The reaction Mo(PhEt)2 → Mo(PhEt)* + PhEt (Mo(PhEt)2 = bis(ethylbenzene)molybdenum) on Si-CH3-terminated amorphous SiO2 (4.1 groups per nm²) (slab cell with a surface area of 1.45 nm²) was studied in r2SCAN+rVV10 (remark: this method missed its lab check on barriers; a higher saddle may lie on the way; a lower path may exist; an unconfirmed saddle; may include the release of crowding strain; one patch of a glass that a learned potential made; the slab may have a lower form), where its barrier height measured from the adsorbed state equals 1.75 eV and its E_TS relative to the separated reactants equals 1.04 eV.